Simulation summary

At the r2SCAN meta-GGA level, sphalerite-type GaN with Zn and Ti occupying 4.17% and 4.17% of the cation sublattice, respectively (zero pressure, one Ga44Zn2Ti2N48 SQS) (remark: not checked against measurements) shows an energy referenced to the wurtzite polymorph of 22.2 meV per formula unit. According to r2SCAN-D4//ωB97X-D3(BJ), dissociative ionization of gaseous SnCl3(OCH2CF3) into SnCl2(OCH2CF3) + Cl⁺ + 2 e⁻ by electron impact (remark: not checked against measurements) has a reaction threshold energy from thermochemistry at 0 K of 16.46 eV. According to r2SCAN meta-GGA, an O atom (bonded to 1 In, 1 Ga and 1 Zn; 3.93 Å from the defect) at an O vacancy holding one H (charge -1; as H on metal; the missing O was bonded to 1 In, 1 Ga and 2 Zn; nearest metals Zn at 1.9 Å, Ga at 1.9 Å, In at 2.3 Å, Zn at 2.4 Å and Ga at 3.5 Å) in low-density amorphous structure of InGaZnO4 at 5.53 grams per cubic centimetre (remark: not checked against measurements; a learned potential made the glass; it may ionize in a larger cell; metals trap two of the electrons, and in HSE06 such forms are almost never as stable as charge +1; without the cell's charged background, about 0.2 eV higher per unit of positive charge; with the core hole its sign may differ) has an initial-state chemical shift of the O 1s binding energy from its mean in the defect-free film of 0.35 eV and an initial-state ΔBE(O 1s) vs. the same atom without the defect of -0.07 eV. According to r2SCAN meta-GGA, an In atom (bonded to 6 O; 3.84 Å from the defect) at interstitial H (charge -1; as H on metal; nearest metals In at 1.8 Å, Zn at 1.9 Å, In at 2.7 Å, Zn at 2.8 Å and Zn at 3.6 Å) in amorphous phase of In-Ga-Zn-O with 5:1:3 cation stoichiometry (remark: such values missed their lab check, which had only other elements; a learned potential made the glass; usually not the lowest form at this charge) has a ¹¹⁵In quadrupolar coupling constant C_Q of 247 MHz and an asymmetry ηQ of the quadrupole coupling tensor of 0.79. According to r2SCAN-D4//ωB97X-D3(BJ), the gas-phase dissociation HfCl3(OMe) → HfCl3 + OCH3 (remark: not checked against measurements) has a bond cleavage energy at 0 K of 5.18 eV. At the HSE06 (partly with r2SCAN force constants) + T-matrix and Boltzmann transport level, interstitial Li in beta-Ga2O3 [C2/m] (charge +1, no free-carrier scattering, 1e20 defects/cm³) (remark: the same calculation in r2SCAN missed its lab check on dopants that give free carriers; the defect's scattering is probably a little low; the longest shear waves are probably too slow) shows an average phonon-defect scattering rate at 1 THz due to force-constant changes only of 0.22 ns⁻¹. At the ωB97X-D3(BJ) level, the exchange reaction GeH4(g) + SiH3N(CH3)2(g) → GeH3N(CH3)2(g) + SiH4(g) shows an entropy of activation at 298 K with respect to the free reactants (singlet channel, 1 bar standard state) of -162.0 J/(mol K) and a zero-point energy correction to the activation enthalpy from separated reactants (singlet pathway) of 6.7 kJ mol⁻¹. According to RPBE//r2SCAN+rVV10, the reaction La* + 3 Cl* + CO(g) → La vacancy + LaCl3(CO)(g) at a top La atom (originally bonded to 8 Cl) on LaCl3 (10-10) surface (lateral cell area of 1.96 nm²) (remark: not checked against measurements) has an overall ΔE per removed atom of 1.91 eV. According to HSE06 hybrid DFT, a Si vacancy near the interface of HfO2/SiO2 on Si0.75Ge0.25(001) strained to Si (1.7 Å into the Si0.75Ge0.25 from interface 1, the upper (001) face of Si0.75Ge0.25 against SiO2, at a site bonded to 1 Ge + 3 Si) (remark: one site in one model; a metastable level; a nearby site is lower; a lower state of another sort isn't counted; includes a wider rearrangement of the stack; this method missed its lab check) has an E(0/-1) − EV, with EV of Si0.75Ge0.25 of 0.40 eV, an EC − Et (0/-1, Si0.75Ge0.25) of 0.52 eV, an ε(0/-1) − E_VBM, a-SiO2 of 4.62 eV, an E_CBM(a-SiO2) − ε(0/-1) of 2.86 eV, an ε(0/-1) − E_VBM, a-HfO2 of 3.86 eV and an E_CBM(a-HfO2) − ε(0/-1) of 1.70 eV. According to r2SCAN meta-GGA, W migration by the interstitial mechanism in Ti2N [P42/mnm] has a magnetic moment of W in the lowest-energy state of 0.0 μB, a ΔV_rel (ground state) of 11.1 Å^3 and a nearest tungsten-nitrogen separation in the lowest-energy state of 2.05 Å. At the r2SCAN+rVV10 level, Mn6 cluster adsorbed on monolayer WS2 (most stable isomer not lying flat on the surface) shows a minimum Mn-Mn interatomic distance in the cluster of 2.59 Å, a nearest-neighbor distance to a surface S atom of 2.26 Å, a cluster net charge from Bader analysis of 1.69 e, a μ_spin(cluster), Hirshfeld of 3.2 μB and a cluster/support interaction energy with the isolated cluster kept at its adsorbed geometry (positive for attraction) of 3.16 eV. According to optB88-vdW//r2SCAN+rVV10, the reaction [C2H5O]* + MoCl5 → Cl* + [C2H5O]MoCl4 at a full inhibitor layer of ethanol (bound by EtOH + OH* → C2H5O* + H2O; 3.4 per nm²), less one molecule per cell, on amorphous MoO3 with 4.1 OH per nm² (a model of molybdenum's native oxide) (1.46 nm² cell) (remark: not checked against measurements; in the adsorbed product the ligand only bridges to the surface; one patch of a glass that a learned potential made) has a ΔEr for forming the adsorbed products from the non-interacting reactants of -1.30 eV. At the ωB97M-V/SMD//B3LYP-D4 with no outer waters level, the aqueous [Ta(CH3O3S)(OH)4(H2O)] complex (distorted octahedral, singlet, ligand bound by 1 sulfuryl O; ligand, in any protonation state: methanesulfonate) shows a Wiberg bond order from Ta to the ligand's sulfuryl O of 0.42, a smallest Wiberg bond order among the Ta–OH bonds of 0.89, a largest Ta–O(hydroxo) Wiberg bond index of 0.98 and a Ta–O(water) Wiberg bond order of 0.29. According to r2SCAN+rVV10, SiH2Cl2/wz-ZnO(10-10) (clean) (molecular adsorbate, areal density 0.75 nm⁻²) (remark: partly dissociated, with a bond stretched by over 18%; a bond of the surface opens) has a shortest Cl-Zn bond length between adsorbate and surface of 2.19 Å, a shortest Si-O bond length between adsorbate and surface of 1.62 Å, a largest change in d(Si–Cl) from the free to the adsorbed molecule of 0.520 Å and a largest change in d(Si–H) from the free to the adsorbed molecule of -0.009 Å. According to optB88-vdW//rev-vdW-DF2, the reaction CH3CH2C* → CH3CHC* + H* on Mo/N-terminated β-Mo2N(001) (remark: the same calculation in rev-vdW-DF2 missed its lab check) has an activation energy (Ea) relative to the adsorbed reactant state of 0.36 eV. At the RPBE on r2SCAN+rVV10 geometries level, a short-circuited VN(111)/HfO2(001)/VN(111) capacitor with a polar Pca2_1 film and N-terminated electrodes (d = 8 cation planes, B1-phase VN strained to be commensurate with the film, one domain, abrupt junctions, P referred to the cubic fluorite parent phase) (remark: the same calculation in HSE06 missed its lab check; an electrode reconstructed) shows an n-type Schottky barrier with polarisation pointing away from the interface of 2.39 eV, an electron Schottky barrier height with polarization pointing toward the interface of 3.85 eV, an EF − EV at the interface that the polarisation points away from of 2.28 eV and a Φp (P pointing toward the interface) of 0.82 eV. At the transition-state theory on HSE06-D3(BJ)//r2SCAN+rVV10 level, the etch step (*O)2SiF2 + H2S(g) → (*O)SiF2(SH) + *OH (H2S breaking the Si-O back bond; once the site has reacted with 1 HF) on (101)-oriented α-cristobalite SiO2 with 4.9 single surface silanol groups per square nanometer (periodic slab with a lateral area of 1.63 nm²) (remark: r2SCAN+rVV10 missed its lab check on barriers; a higher saddle may lie on the way) shows a log base 10 of the number of barrier crossings per second per open site from the gas at 25 °C and 1 Torr of -20.1, a log base 10 of the number of barrier crossings per second per open site from the gas at 250 °C and 1 Torr of -10.8, a log base 10 of the number of barrier crossings per second per open site from the gas at 600 °C and 1 Torr of -5.7, a log10 of the rate constant in s⁻¹ for passage from the adsorbed state through the TS at 25 °C of -17.7, a log10 of the rate constant in s⁻¹ for passage from the adsorbed state through the TS at 250 °C of -5.2 and a log10 of the rate constant in s⁻¹ for passage from the adsorbed state through the TS at 600 °C of 1.4. According to r2SCAN+rVV10, O2 adsorbed on Co(0001), with a full layer of H in fcc hollows (coverage 1.19 per nm², intact) (remark: not checked against measurements; at best metastable, as a reacted form is lower in r2SCAN+rVV10) has an adsorption energy, negative when adsorption is favourable of -0.13 eV. According to r2SCAN+rVV10, tetragonal (P42/nmc) Hf0.5Zr0.5O2 with Y on 6.25% of the cation sites, Sc on 6.25% of the cation sites and compensating vacancies on 3.12% of the O sites (stress-free, one quasi-random Hf14Zr14Y2Sc2O62 cell) (remark: not checked against measurements) has a shortest edge length of the pseudo-cubic unit cell of 5.085 Å, an intermediate-length cell edge in the pseudocubic setting of 5.086 Å and a max(apc, bpc, cpc) of 5.144 Å. According to r2SCAN meta-GGA, a Zn atom (neighbours O at 1.95, 1.97 and 2.15 Å; H at 1.61 Å; nearest metal Zn at 2.68 Å; 1.61 Å from the defect) at interstitial H (charge -1; as H on metal; nearest metals Zn at 1.6 Å, Zn at 1.7 Å, Zn at 2.7 Å, Zn at 2.8 Å and In at 2.8 Å) in amorphous InZnO_x (In/Zn = 1/5) (remark: not checked against measurements; a learned potential made the glass; usually not the lowest form at this charge; without the cell's charged background, about 0.2 eV higher per unit of positive charge; with the core hole its sign may differ) has an initial-state chemical shift of the Zn 1s binding energy from its mean in the defect-free film of 0.49 eV and an initial-state ΔBE(Zn 1s) vs. the same atom without the defect of 0.16 eV. At the harmonic transition-state theory on rev-vdW-DF2 level, CH2NH2_ads → CHNH2_ads + H_ads on aluminum-terminated RuAl(100) (remark: this method missed its lab check on barriers) shows a log10 of the forward rate constant in s⁻¹ at 200 °C of -2.6, a log10 of the forward rate constant in s⁻¹ at 300 °C of 0.3, a log10 of the forward rate constant in s⁻¹ at 400 °C of 2.3 and a log10 of the reverse reaction rate per site in s⁻¹ at unit coverages and 300 °C of 9.0. According to ωB97X-D3(BJ), the product complex for the gas-phase ligand-exchange reaction B(CH3)3 + AlH3 → BH(CH3)2 + AlH2(CH3) (singlet state) has a S − ΣS(free reactants) at 298 K, 1 bar of -148.1 J/(mol K), an internuclear distance R(B–Al) of the additional bond between the two reactant fragments of 2.20 Å, a Mayer bond order of the additional B–Al bond between the two reactants of 0.35, an internuclear distance R(B–H) of the additional bond between the two reactant fragments of 1.32 Å, a Mayer bond order of the additional B–H bond between the two reactants of 0.48 and a Σq_Hirshfeld (atoms of reactant 1) of -0.28 e. At the r2SCAN+rVV10 level, Al–Sc co-doped polar o-phase HfO2 (Pca2_1) with Al on 3.12% and Sc on 3.12% of cation sites, compensated by vacancies on 1.56% of O sites (zero pressure, one Hf30AlScO63 SQS) (remark: not checked against measurements) shows a calculated Eg (counting any defect levels) of 4.23 eV. According to a mean-field microkinetic model on RPBE//rev-vdW-DF2 (worse than guessing on published processes), the thermal ALD process for CoAl with CoH(PF3)4 as the first precursor and Al(CH3)3 as the second reactant on Al- and Co-co-terminated CoAl(110) (doses: 10 Pa for 2 s then 100 Pa for 10 s, with 5 s purges) (remark: this model missed its lab check; growth from the precursor alone may be false; no growth of CoAl, with solid C favoured; that may be false, as this functional puts deposition too far uphill) has a net GPC (Al, 400 °C) of 0.00 atoms/nm² and a net GPC (Co, 400 °C) of 0.00 atoms/nm². At the ωB97M-V//ωB97X-D3(BJ) level, the gas-phase ion-pair formation e⁻ + CuCl(SMe2) → Cu(SMe2)⁺ + Cl⁻ + e⁻ (remark: not checked against measurements) shows a reaction threshold energy from thermochemistry at 0 K of 6.95 eV. At the r2SCAN-D4//ωB97X-D3(BJ) level, the gas-phase ion-pair formation e⁻ + AlCl(OSiMe3) → Al(OSiMe3)⁺ + Cl⁻ + e⁻ (remark: not checked against measurements) shows a reaction threshold energy from thermochemistry at 0 K of 8.02 eV. At the r2SCAN+rVV10 level, the layered Ruddlesden-Popper perovskite Sr4Ti3O10 ((001) film at -2% biaxial strain, space group Cmce) (remark: not checked against measurements) shows a calculated Eg of 2.47 eV. According to ωB97M-V/C-PCM//B3LYP-D4, Si–O bond cleavage in Si(OSiH3)2F-OSiH3 (a cluster model of SiO2) by HCl in aqueous solution (associative mechanism, 3 additional explicit waters, preformed etchant complex at 1 mol/L) (remark: this method missed its lab check; the change with temperature is unreliable) has a log10 of the Eyring rate constant per bond (s⁻¹) at 80 °C and 1 M preassociated etchant of -2.0. According to LAK, B20 RhSi [P213] (r2SCAN lattice parameters and atomic positions) has a ⟨vF⟩ of 3.35 ×10⁵ m/s. At the RPBE//rev-vdW-DF2 level, the reaction Ni(acac)* → Ni* + acac* on Al/Ni-terminated NiAl(110) precovered with 6.4 O per nm² (0.94 nm² cell, acac: acetylacetonate) (remark: this method puts whole depositions too far uphill; the surface itself rearranges; the search may have missed a lower arrangement of the layer) shows a reaction energy with each species adsorbed separately of 0.74 eV. At the r2SCAN+rVV10 level, the band of the rock of CH3 bonded to N (mixed with the rock of CH3 bonded to C; the higher in wavenumber of 2 such; 2 modes per cell) at the reacting site after the step Si-H* + Hf(NEtMe)4 → Si-Hf(NEtMe)3* + HNEtMe on Si(100)-(2×1), with one H on each dimer atom (1.2 nm² cell) (remark: the product may have lower forms) shows a relative weight of the specified vibration in the band of 34 %. At the GGA-PBEsol level, t-ZrO2:Sc (P42/nmc) with 6.25% Sc on the cation sublattice and 1.56% charge-compensating V_O on the O sublattice (epitaxial constraint: polar phase (001), biaxial strain -2%, orientation of lowest energy for this phase, 1 SQS, Zr30Sc2O63) (remark: the same calculation in r2SCAN+rVV10 missed its lab check) shows a mean static relative permittivity at constant strain of 39.2, a static permittivity normal to the film at fixed strain, with its fourfold axis in the film's plane of 51.4, a lowest principal static κ at fixed strain of 20.9, an intermediate principal clamped static permittivity ε^S of 44.7 and a highest principal static relative permittivity at constant strain of 52.1.